Calculated properties

[r2SCAN] monoclinic Ge3N3Sc2Ti4 (C2/c, No. 15): electrons per atom (filled shells, Sc 3d) = 1.8, band centre from the Fermi level (filled shells, Sc 3d) = -2.96 eV, electrons per atom (filled shells, Ti 3d) = 2.7, band centre from the Fermi level (filled shells, Ti 3d) = -2.81 eV, electrons per atom (filled shells, Ge 4s) = 1.5, band centre from the Fermi level (filled shells, Ge 4s) = -8.95 eV
[r2SCAN] triclinic AlCu2InS2Se2 (P1, No. 1): elastic constant (C11) = 96.4 GPa, elastic constant (C12) = 58.9 GPa, elastic constant (C13) = 61.7 GPa, elastic constant (C22) = 96.2 GPa, elastic constant (C23) = 61.5 GPa, elastic constant (C33) = 97.4 GPa
[r²SCAN+rVV10] CuAu3Te2 (R-3m): volume = 27 Å³/atom
[r²SCAN+rVV10] tetragonal Bi2InLa (P4/mmm, No. 123) (remark: metallic, and in good metals electrons carry most of the heat): bulk over shear modulus = 3.22, longitudinal sound speed = 2.88 km/s, transverse sound speed = 1.35 km/s, mean sound speed = 1.52 km/s, Debye temperature = 146 K, minimum lattice thermal conductivity = 0.32 W/(m K)
[HSE06] monoclinic La2S4Zn (P2_1/m, No. 11): calculated band gap = 1.5 eV
[r2SCAN] rhombohedral AsPSn2 (R-3m, No. 166): bulk modulus = 77 GPa
[r²SCAN+U] NaIn2UI6 (R3): mean Bader charge (Na) = 0.88 e, mean Bader charge (In) = 0.67 e, mean Bader charge (U) = 1.88 e, mean Bader charge (I) = -0.68 e
[r2SCAN] orthorhombic CsH5Si (Imma, No. 74): energy above hull = 45 meV/atom, cohesive energy = 2.57 eV/atom, density = 2.64 g/cm³
[r2SCAN] NiIrSi2 (Pmc21): states at the Fermi level per eV per atom of its element (Ni 3d) = 0.35, states at the Fermi level per eV per atom of its element (Ir 5d) = 0.38, states at the Fermi level per eV per atom of its element (Si 3p) = 0.17
[r2SCAN] monoclinic AgH2InO8P2 (P2_1/c, No. 14): bulk over shear modulus = 2.52, longitudinal sound speed = 5.08 km/s, transverse sound speed = 2.59 km/s, mean sound speed = 2.90 km/s, Debye temperature = 383 K, minimum lattice thermal conductivity = 1.1 W/(m K)
[r²SCAN+rVV10] orthorhombic GaSb3Se6 (Cmc2_1, No. 36), Sb-121 Mossbauer data: mean isomer shift against InSb = -5.98 mm/s
[r2SCAN] orthorhombic Cr3Mn4V (Pmmm, No. 47): mean interband ε2 from 800 to 2500 nm = 12
[r²SCAN shifted to the HSE06 gap + spin-orbit coupling] PbSeBr6 (R-3): refractive index at 589 nm (across c) = 3.66, refractive index at 589 nm (along c) = 3.54
[r2SCAN] trigonal AgF6KSe (P312, No. 149): electron mass (in the ab plane) = 1.5 m_e, electron mass (along c) = 3.9 m_e
[r2SCAN] tetragonal CrMoNi14 (P4/mmm, No. 123): net magnetic moment = 0.2 μB/atom
[r2SCAN] tetragonal Ba3N2O5Pa2 (I4/mmm, No. 139): electron mass (in the ab plane) = 3.5 m_e, electron mass (along c) = 33 m_e
[r2SCAN] tetragonal Co2Ir2TiZn2Zr (P-4m2, No. 115): calculated band gap with spin-orbit coupling = 0.00 eV
[r2SCAN] cubic AuNi4Sc (F-43m, No. 216): plasma frequency = 3.20 eV, rms Fermi velocity = 2.31 ×10⁵ m/s, resistivity times mean free path = 13.9 ×10⁻¹⁶ Ω m², spin polarisation of current = -4 %
[r²SCAN+rVV10] rhombohedral Ba2CuRh (R3m, No. 160): interband ε2 (0.5 eV) = 52, interband ε2 (0.75 eV) = 34, interband ε2 (1 eV) = 22, interband ε2 (1.25 eV) = 13, interband ε2 (1.5 eV) = 11, interband ε2 (2 eV) = 12
[r2SCAN] rhombohedral AlO6Y3 (R-3, No. 148): field gradient Vzz (Y) = -5.87 ×10²¹ V/m², field gradient's asymmetry (Y) = 0.29
[r2SCAN] tetragonal CaO4RuSr (I4mm, No. 107): field gradient Vzz (Sr) = -4.85 ×10²¹ V/m², field gradient's asymmetry (Sr) = 0.00, quadrupole coupling size (Sr) = 35.7 MHz, highest NQR line (Sr) = 5.96 MHz, field gradient Vzz (Ca) = -2.62 ×10²¹ V/m², field gradient's asymmetry (Ca) = 0.00
[r²SCAN+rVV10] tetragonal Se4Sn5Te (I4, No. 79): field gradient Vzz (Te) = 1.72 ×10²¹ V/m², field gradient's asymmetry (Te) = 0.00, field gradient Vzz (Se) = -2.82 ×10²¹ V/m², field gradient's asymmetry (Se) = 0.34
[r2SCAN] tetragonal Co2Hf3Zn (P4/mmm, No. 123): volume = 17 Å³/atom
[r2SCAN] triclinic B7Ca9F2Li5O21 (P1, No. 1): distance to the next valence band = 0.11 eV